DFT results

rhombohedral Al<sub>2</sub>Ga<sub>2</sub>SbAs<sub>3</sub>(11-20) slab (R3m, rhombohedral), 10.4 Å thin film | PBEsol | calculated band gap 0.60 eV